Simulation summary

TlLaSe2 (R-3m)
functional: r2SCAN+rVV10
calculated band gap: 1.87 eV

Al (Fm-3m)
functional: r2SCAN
calculated band gap: 0.00 eV
measured: band gap 0 eV (a metal, no gap)

KLuO<sub>2</sub> (R-3m, #166)
functional: HSE06
calculated band gap: 5.38 eV

K3GaF6 (Fm-3m)
functional: HSE06
calculated band gap: 8.30 eV

LiZnP (P4/nmm, #129)
functional: HSE06
calculated band gap: 1.75 eV
measured: LiZnP (half-Heusler, F-43m): band gap 2.04 eV

β-K<sub>2</sub>CO<sub>3</sub>
functional: HSE06
calculated band gap: 5.52 eV

KAg2TaSe4 (Ama2)
functional: DD-r2SCANH with spin-orbit coupling
calculated band gap: 3.00 eV

LiZnSb (P4/nmm, #129)
functional: HSE06
calculated band gap: 0.24 eV